DFT results

Within DFT-LDA, the (11-20) surface of CsBr3 (space group R-3m) (12.8 Å film) is found to have an electron affinity χ of 4.6 eV.
Within HSE, a selenium dopant on a chlorine site in a sheet of CaZnAsCl (1 in 8) (remark: doubtful) is found to have a vacuum work function of 5.4 eV.
A tellurium dopant on a chlorine site in Ba2NCl (space group No. 166) (1 in 7) was studied in r²SCAN, where its computed largest gap near EF equals 1.279 eV and its computed E_LUMO − E_HOMO equals 0.000 eV.
Within r2SCAN+rVV10, a silver dopant on a niobium site in fergusonite yttrium niobate (space group No. 15) (1 in 4) is found to have a substitution energy E_sub of 13.3 eV.